Calculated properties

HSE06-D3(BJ)//r2SCAN+rVV10 predicts that the etch step (*O)SiF3 + HF(g) + HF(g) → *OH + HF(g) + SiF4(g) (HF breaking the last Si-O back bond, with a second HF as the proton's relay; once the site has reacted with 1 HF) on a-SiO2 with 4.1 F atoms/nm² (at the Si that starts bonded to F at 1.56, F at 1.57, F at 1.57 and O at 1.61 Å, whose 1.61 Å bond breaks, 1.45 nm² cell) (remark: not checked against measurements; one patch of a glass that a learned potential made; one site of one small amorphous model; the surface is metastable, as it has a lower form) has a co-adsorption energy of the two reactant molecules (negative if bound) of -0.60 eV, a reaction energy ΔEr (free reactants → free products) of -0.18 eV, a ΔE on going from isolated reactants to isolated products at the preferred site among those tested of -0.23 eV, a ΔE_rxn from isolated reactants to adsorbed products (before desorption) of -0.83 eV and an energy cost of releasing both volatile products from the surface into the gas phase of 0.64 eV.